* VTi<sub>3</sub>C<sub>3</sub> (space group Cmcm): hybrid DFT (HSE06) calculated band gap 0.00 eV
* SnPt3S2Se6 (space group Pm), sheet, 2 layers: HSE06+D3 calculated band gap 1.46 eV